Simulation summary

Calculations on solid Li(hmds)(C5H13NO) (C5H13NO has SMILES COCCN(C)C) (molecular crystal, space group P21/c, 4 formula units per primitive cell, an ordered model of a disordered crystal) with rev-vdW-DF2 yield a mean Li–N bond distance of 1.986 angstrom, a mean Li–O bond distance of 1.959 angstrom, a shortest intermolecular H···H distance of 2.25 angstrom, a shortest non-bonded C...H distance between molecules of 2.87 angstrom and a shortest intermolecular C···C distance of 3.56 angstrom.